When Ga on As's site in zinc-blende GaAs [F-43m] (net spin 1 μB at charge -1 and 0 μB at charge -2) is calculated with HISS (remark: such values missed their lab check), the Franck–Condon energy EFC in final charge state -1, from the ground-state geometry of initial charge state -2 is 0.25 eV, the Huang–Rhys factor S for relaxation in charge state -1 from the geometry of charge state -2 is 13, the ħΩ (charge -1, -1/-2 configuration coordinate) is 18 meV, the Franck–Condon energy EFC in final charge state -2, from the ground-state geometry of initial charge state -1 is 0.31 eV, the Huang–Rhys factor S for relaxation in charge state -2 from the geometry of charge state -1 is 14 and the ħΩ (charge -2, -1/-2 configuration coordinate) is 22 meV.

We ran DFT-HSE06 on a S substitutional on O in ordered Hf0.5Zr0.5O2 [Pc] (at an O site coordinated by 2 Hf and 1 Zr (mean distance 2.11 Å), magnetic moment 0 μB in charge state +4 and 1 μB in charge state +3, metastable configuration in charge state +4) (remark: it has rearranged away from the named sites; one charge is never the lowest (negative U); such values missed their lab check) and found that its Franck–Condon energy EFC in final charge state +4, from the ground-state geometry of initial charge state +3 is 2.18 eV, its Huang–Rhys factor S for relaxation in charge state +4 from the geometry of charge state +3 is 44, its ħΩ (charge +4, +4/+3 configuration coordinate) is 47 meV, its Franck–Condon energy EFC in final charge state +3, from the ground-state geometry of initial charge state +4 is 1.79 eV, its Huang–Rhys factor S for relaxation in charge state +3 from the geometry of charge state +4 is 53 and its ħΩ (charge +3, +4/+3 configuration coordinate) is 30 meV.

We ran HISS on an Os substitutional on Zn in zincite (ZnO) (M_tot = 2 μ_B at q = +2, M_tot = 3 μ_B at q = +1, metastable state at q = +2) (remark: a lower electronic state was found; the spin is unsure; from an extrapolated curve; such values missed their lab check) and found that its Franck–Condon energy EFC in final charge state +1, from the ground-state geometry of initial charge state +2 is 1.40 eV and its Huang–Rhys factor S for relaxation in charge state +1 from the geometry of charge state +2 is 52.

When a pair made of a Si monovacancy and H at an interstitial site in β-Si3N4 [P6_3/m] (spin magnetic moments of 1 and 0 μB in charge states 0 and -1, respectively) is calculated with DFT-r2SCAN (remark: from an extrapolated curve; such values missed their lab check), the Franck–Condon energy EFC in final charge state 0, from the ground-state geometry of initial charge state -1 is 0.56 eV and the Huang–Rhys factor S for relaxation in charge state 0 from the geometry of charge state -1 is 7.4.

When an Ir substitutional on Ga in β-Ga2O3 [C2/m] (on Ga bonded to 6 O at 2.00 Å on average, magnetization 1 μB per cell at charge +1 and 0 μB per cell at charge 0) is calculated with DFT-r2SCAN (remark: such values missed their lab check), the Franck–Condon energy EFC in final charge state +1, from the ground-state geometry of initial charge state 0 is 0.72 eV, the Huang–Rhys factor S for relaxation in charge state +1 from the geometry of charge state 0 is 12, the ħΩ (charge +1, +1/0 configuration coordinate) is 49 meV, the Franck–Condon energy EFC in final charge state 0, from the ground-state geometry of initial charge state +1 is 0.73 eV, the Huang–Rhys factor S for relaxation in charge state 0 from the geometry of charge state +1 is 13 and the ħΩ (charge 0, +1/0 configuration coordinate) is 48 meV.

When Cl on C's site next to interstitial F in 4H-SiC [P63mc] (on the hexagonal site of C, net spin 1 μB at charge +1 and 0 μB at charge 0) is calculated with HISS (remark: such values missed their lab check), the Franck–Condon energy EFC in final charge state +1, from the ground-state geometry of initial charge state 0 is 0.54 eV, the Huang–Rhys factor S for relaxation in charge state +1 from the geometry of charge state 0 is 8.4, the ħΩ (charge +1, +1/0 configuration coordinate) is 59 meV, the Franck–Condon energy EFC in final charge state 0, from the ground-state geometry of initial charge state +1 is 0.36 eV, the Huang–Rhys factor S for relaxation in charge state 0 from the geometry of charge state +1 is 5.5 and the ħΩ (charge 0, +1/0 configuration coordinate) is 58 meV.

When a Cu substitutional on Si in sinoite (Si2N2O) (spin magnetic moments of 3 and 2 μB in charge states 0 and -1, respectively) is calculated with DD-r²SCAN (remark: such values missed their lab check), the Franck–Condon energy EFC in final charge state 0, from the ground-state geometry of initial charge state -1 is 0.98 eV, the Huang–Rhys factor S for relaxation in charge state 0 from the geometry of charge state -1 is 18, the ħΩ (charge 0, 0/-1 configuration coordinate) is 46 meV, the Franck–Condon energy EFC in final charge state -1, from the ground-state geometry of initial charge state 0 is 1.08 eV, the Huang–Rhys factor S for relaxation in charge state -1 from the geometry of charge state 0 is 18 and the ħΩ (charge -1, 0/-1 configuration coordinate) is 51 meV.

When N at an interstitial site in bixbyite In2O3 (spin magnetic moments of 1 and 2 μB in charge states +2 and +1, respectively) is calculated with DFT-HSE06 (remark: from an extrapolated curve; such values missed their lab check), the Franck–Condon energy EFC in final charge state +2, from the ground-state geometry of initial charge state +1 is 2.72 eV and the Franck–Condon energy EFC in final charge state +1, from the ground-state geometry of initial charge state +2 is 3.13 eV.

When Mg on Hf's site next to a vacancy of O in monoclinic HfO2 [P21/c] (on the O site with 3 Hf neighbours at a mean 2.08 Å, net spin 0 μB at charge 0 and 1 μB at charge -1, in a metastable form at charge 0) is calculated with DD-r²SCAN (remark: such values missed their lab check), the Franck–Condon energy EFC in final charge state 0, from the ground-state geometry of initial charge state -1 is 1.26 eV, the Huang–Rhys factor S for relaxation in charge state 0 from the geometry of charge state -1 is 39, the ħΩ (charge 0, 0/-1 configuration coordinate) is 27 meV, the Franck–Condon energy EFC in final charge state -1, from the ground-state geometry of initial charge state 0 is 1.21 eV, the Huang–Rhys factor S for relaxation in charge state -1 from the geometry of charge state 0 is 37 and the ħΩ (charge -1, 0/-1 configuration coordinate) is 27 meV.

We ran DFT-r2SCAN on a C substitutional on O in baddeleyite (ZrO2) (on O bonded to 3 Zr at 2.09 Å on average, magnetization 0 μB per cell at charge +6 and 1 μB per cell at charge +5) (remark: it has rearranged away from the named sites; one charge is never the lowest (negative U); an unsure charge correction; from an extrapolated curve; such values missed their lab check) and found that its Franck–Condon energy EFC in final charge state +5, from the ground-state geometry of initial charge state +6 is 1.43 eV and its Huang–Rhys factor S for relaxation in charge state +5 from the geometry of charge state +6 is 26.

When a pair made of N on a lattice site and Pt on a lattice site in Si-I (spin magnetic moments of 0 and 1 μB in charge states +1 and 0, respectively) is calculated with DD-r²SCAN (remark: one charge is never the lowest (negative U); such values missed their lab check), the Franck–Condon energy EFC in final charge state +1, from the ground-state geometry of initial charge state 0 is 0.12 eV, the Huang–Rhys factor S for relaxation in charge state +1 from the geometry of charge state 0 is 5.4, the ħΩ (charge +1, +1/0 configuration coordinate) is 22 meV, the Franck–Condon energy EFC in final charge state 0, from the ground-state geometry of initial charge state +1 is 0.12 eV, the Huang–Rhys factor S for relaxation in charge state 0 from the geometry of charge state +1 is 5.4 and the ħΩ (charge 0, +1/0 configuration coordinate) is 22 meV.

When Si on Al's site in α-Al2O3 [R-3c] (net spin 0 μB at charge -1 and 1 μB at charge -2) is calculated with HISS (remark: it has rearranged away from the named sites; such values missed their lab check), the Franck–Condon energy EFC in final charge state -1, from the ground-state geometry of initial charge state -2 is 2.52 eV, the Huang–Rhys factor S for relaxation in charge state -1 from the geometry of charge state -2 is 54, the ħΩ (charge -1, -1/-2 configuration coordinate) is 43 meV, the ħΩ (charge -2, -1/-2 configuration coordinate) is 40 meV and the emission linewidth at 0 K for hole capture by the -2 charge state is 0.69 eV.